Computed values

- Re on InGaAs2(110): r2SCAN with HSE06 band edges (remark: this method failed a lab check: a barrier's change between two contacts on one III–V crystal; this method failed a lab check: a barrier's change between two nitrides or other such compounds on Si or Ge) electron barrier -0.304 eV, hole barrier 0.823 eV
- Pt (100) [Fm-3m] on Sb2Se3 (100) [Pnma]: r2SCAN+rVV10 with HSE06 band edges (remark: this method failed a lab check: a barrier's change between two metals on one substrate) electron barrier 1.12 eV, hole barrier 0.221 eV
- Ge (001)–TiSi interface: r2SCAN with HSE06 band edges electron barrier 0.501 eV, hole barrier 0.151 eV
- Mo (110)/phosphorene monolayer: r2SCAN+rVV10 with HSE06 band edges (remark: the sheet didn't stay whole; this method failed a lab check: a barrier's change between two contacts, against spectra) electron barrier 0.628 eV, hole barrier 0.889 eV
- Si (001)–Cr3Si interface: r2SCAN with HSE06 band edges electron barrier 0.552 eV, hole barrier 0.567 eV
- graphite/ZrS2 monolayer: r2SCAN+rVV10 with HSE06 band edges (remark: this method failed a lab check: a barrier's change between two contacts, against spectra) electron barrier 0.253 eV, hole barrier 1.73 eV
- LaZn (100) [Pm-3m] on ZnGa2S4 (100) [I-4]: r2SCAN+rVV10 with HSE06 band edges (remark: this method failed a lab check: a barrier's change between two metals on one substrate) electron barrier 0.901 eV, hole barrier 2.67 eV
- Nb (100) [Im-3m] on Ba3Nb2O8 (01-12) [R-3m]: r2SCAN+rVV10 with HSE06 band edges (remark: this method failed a lab check: a barrier's change between two metals on one substrate) electron barrier 1.67 eV, hole barrier 4.52 eV
- V3B2 (100) [P4/mbm] on Sr2In2O5 (100) [Ima2]: r2SCAN+rVV10 with HSE06 band edges (remark: this method failed a lab check: a barrier's change between two metals on one substrate) electron barrier -0.0107 eV, hole barrier 2.31 eV
- InP (110)–PtGe2 interface: r2SCAN with HSE06 band edges (remark: this method failed a lab check: a barrier's change between two contacts on one III–V crystal; this method failed a lab check: a barrier's change between two nitrides or other such compounds on Si or Ge) electron barrier 0.531 eV, hole barrier 0.805 eV
- Pm-3m YAg(110) on Pnma LaYO3(001): r2SCAN+rVV10 with HSE06 band edges (remark: this method failed a lab check: a barrier's change between two metals on one substrate) electron barrier 1.97 eV, hole barrier 4.39 eV
- YGe on Si(110): r2SCAN with HSE06 band edges electron barrier 0.239 eV, hole barrier 0.880 eV
- a-NbYO4 deposited on 4H-SiC: r2SCAN with hybrid band edges (remark: a learned potential made the glass; this method failed a lab check: barrier for electrons) electron barrier -0.265 eV
- monolayer α-In2Se3 (tetrahedral In down) on Fe(100): r2SCAN+rVV10 with HSE06 band edges (remark: the sheet didn't stay whole; this method failed a lab check: a barrier's change between two contacts, against spectra) electron barrier 0.481 eV, hole barrier 1.06 eV
- VRh3 (110) [Pm-3m] on ZrO2 (110) [Fm-3m]: r2SCAN+rVV10 with HSE06 band edges (remark: this method failed a lab check: a barrier's change between two metals on one substrate) electron barrier 1.33 eV, hole barrier 3.67 eV
- P4/mmm CoPt(001) on I41/a CaWO4(001): r2SCAN+rVV10 with HSE06 band edges (remark: this method failed a lab check: a barrier's change between two metals on one substrate) electron barrier 1.19 eV, hole barrier 4.39 eV
- GaAs (001)–Lu3Si5 interface: r2SCAN with HSE06 band edges (remark: this method failed a lab check: a barrier's change between two contacts on one III–V crystal; this method failed a lab check: a barrier's change between two nitrides or other such compounds on Si or Ge) electron barrier 0.539 eV, hole barrier 0.687 eV
- Re (0001) on MgF2 (100) (rutile structure): r2SCAN+rVV10 with HSE06 band edges electron barrier 2.88 eV
- Nb3Si2 (110) [P4/mbm] on Zn2SnO4 (010) [Imma] [spinel (110)]: r2SCAN+rVV10 with HSE06 band edges (remark: this method failed a lab check: a barrier's change between two metals on one substrate) electron barrier -0.380 eV, hole barrier 3.20 eV
- Cu (110)/MoSi2N4 monolayer: r2SCAN+rVV10 with HSE06 band edges (remark: this method failed a lab check: a barrier's change between two contacts, against spectra) electron barrier 0.0239 eV, hole barrier 2.35 eV
- P63/mmc Ti2AlN(0001) on Fm-3m Li3Sb(111): r2SCAN+rVV10 with HSE06 band edges (remark: this method failed a lab check: a barrier's change between two metals on one substrate) electron barrier -0.109 eV, hole barrier 1.14 eV
- Rh (111) on LiTaO3 (10−10) (lithium niobate structure): r2SCAN+rVV10 with HSE06 band edges electron barrier 1.87 eV
- Zr2InN (0001) [P6_3/mmc] on Ba2PbO4 (001) [I4/mmm]: r2SCAN+rVV10 with HSE06 band edges (remark: this method failed a lab check: a barrier's change between two metals on one substrate) electron barrier -0.162 eV, hole barrier 2.57 eV
- PtSe2 (0001) [P-3m1] on MgSe (100) [Fm-3m]: r2SCAN+rVV10 with HSE06 band edges (remark: this method failed a lab check: a barrier's change between two metals on one substrate) electron barrier 1.70 eV, hole barrier 0.833 eV
- WB (001) [I4_1/amd] on In4Sn3O12 (01-1) [P-1]: r2SCAN+rVV10 with HSE06 band edges (remark: this method failed a lab check: a barrier's change between two metals on one substrate) electron barrier -0.00443 eV, hole barrier 2.78 eV
- Nb (110) on CaZrO3 (001) (orthorhombic perovskite structure): r2SCAN+rVV10 with HSE06 band edges electron barrier 0.886 eV
- PtCoO2 (01-12) [R-3m] on Cu3TaTe4 (100) [P-43m], lattice match 2: r2SCAN+rVV10 with HSE06 band edges (remark: this method failed a lab check: a barrier's change between two metals on one substrate) electron barrier 0.927 eV, hole barrier 0.706 eV
- P4/mmm TiAl(001) on Ia-3 Y2O3(110): r2SCAN+rVV10 with HSE06 band edges (remark: this method failed a lab check: a barrier's change between two metals on one substrate) electron barrier 0.940 eV, hole barrier 4.74 eV
- Rh (100) [Fm-3m] on Ba4Sb2O (001) [I4/mmm]: r2SCAN+rVV10 with HSE06 band edges (remark: this method failed a lab check: a barrier's change between two metals on one substrate) electron barrier -0.0861 eV, hole barrier 1.04 eV
- Pd (111) [Fm-3m] on ScAlO3 (110) [Pnma], lattice match 3: r2SCAN+rVV10 with HSE06 band edges (remark: this method failed a lab check: a barrier's change between two metals on one substrate) electron barrier 2.93 eV, hole barrier 3.60 eV
- Pm-3m SrMg(110) on I41/amd TiO2(101): r2SCAN+rVV10 with HSE06 band edges (remark: this method failed a lab check: a barrier's change between two metals on one substrate) electron barrier 0.0240 eV, hole barrier 3.57 eV
- YSb (100) [Fm-3m] on ScPdSb (100) [F-43m]: r2SCAN+rVV10 with HSE06 band edges (remark: this method failed a lab check: a barrier's change between two metals on one substrate) electron barrier 0.545 eV, hole barrier -0.145 eV